Calculated properties

Formula; Case; Method; Remark; Quadrupole coupling C_Q of ¹⁷O [MHz]; Field-gradient asymmetry η
amorphous InGaZnO4 (cooled at 270 K/ps); "O atom (bonded to 3 In and 1 Ga; 3.02 Å from the defect) at an O vacancy (charge +2; the missing O was bonded to 1 In, 1 Ga and 1 Zn; nearest metals Zn at 2.0 Å, In at 2.3 Å, Ga at 2.5 Å, Zn at 3.1 Å and In at 3.3 Å)"; r2SCAN; "such values missed their lab check; a learned potential made the glass"; 2.50; 0.68